Calculated properties

Calculations on CaAgAs (Pnma) with HSE yield a calculated least direct gap of 0.42 eV, a calculated band gap with spin-orbit coupling of 0.40 eV and a calculated least direct gap with spin-orbit coupling of 0.40 eV.

With r2SCAN+rVV10, we obtain for monoclinic Au1 Na1 Se2 Sr1 (P2/c) a calculated least direct gap of 2.82 eV and a calculated band gap with spin-orbit coupling of 2.31 eV.